Calculated properties

At the DFT-r2SCAN level, Sr on Si's site in diamond cubic Si (Fd-3m) (charge +1, 1 unpaired electron, Sr relaxed off the site) (remark: rough, as its spin state depends on the k-points) shows an off-centre shift of strontium relative to the lattice site of 0.98 Å.